DFT results

Task: estimate the PBE0-D3(BJ) result for the gas-phase reaction TiCpI3 → TiCpI2 + I.
Answer: Ti-I bond distance to the departing ligand in the reactant complex 2.591 Å, total Wiberg-Mayer bond order to the leaving ligand 1.04, relaxed force constant of the dissociating bond 141 N/m, q_Bader(LG), reactant (LG = leaving group) -0.48 e and electronic dissociation energy to unrelaxed fragments 276 kJ/mol

Q: What does PBE0-D3(BJ) give for the gas-phase reaction TiI → Ti + I?
A: The Ti-I bond distance to the departing ligand in the reactant complex is 2.622 Å, the total Wiberg-Mayer bond order to the leaving ligand is 0.87, the relaxed force constant of the dissociating bond is 132 N/m, the q_Bader(LG), reactant (LG = leaving group) is -0.67 e and the electronic dissociation energy to unrelaxed fragments is 350 kJ/mol.